According to TASK, zinc substituting for silicon near the interface of amorphous SiO2 on amorphous InGaZnO4 (at a depth of 5.3 Å in amorphous SiO2 from interface 1, 4-fold coordinated by O) (remark: one site in one model; a metastable level in HSE06; involves a charge at which the stack's own anions bond to each other; the same calculation in HSE06 missed its lab check) has a transition level above valence band of amorphous InGaZnO4 (0/-1) of 0.96 eV.